Calculated properties

YCr(BO3)2 in R-3, #148 by a test of r2SCAN's magnetic order (no splitting calculated) (remark: not an altermagnet) => HSE06 mean altermagnetic band splitting 0.000 eV